Computed values

compound  case  functional  atomic spin population (Voronoi partitioning) [electrons]
4H-CSi  Be substituting for Si neighboring Ge substituting for Si, 4H polytype, charge -1, spin 1/2, on the hexagonal site of Si and the hexagonal site of Si, about C1 symmetry, nucleus: C with 4 Si at 1.88 to 1.90 Å, 2.97 Å from the atom with the most spin, mean of 2 alike  r2SCAN on HSE06 geometries  0.038
m-HfO2  Ag substituting for Hf, charge -2, spin 1/2, about C1 symmetry, nucleus: Ag with 4 O at 2.06 to 2.23 Å, part of the defect and with the most spin  DD-PBE0 on HSE06 geometries  0.526